First-principles data

- hexagonal HfMn₆Ge₆ (hafnium manganese germanide) (space group P6/mmm), gap: HSE06, wavelength: 365, period: 100, width: 30, height: 150: an index that was given by hand (remark: with an index that was given by hand) wire-grid extinction ratio at 365 nm 32.3 dB, wire-grid transmittance at 365 nm 67 %, film's refractive index n at 365 nm 2.49, film's extinction coefficient k at 365 nm 3.09
- rhombohedral Hf₂Mn₃Ir intermetallic (space group R3̄m): Meep, on r2SCAN wire-grid extinction ratio at 365 nm 32.9 dB, wire-grid transmittance at 365 nm 66 %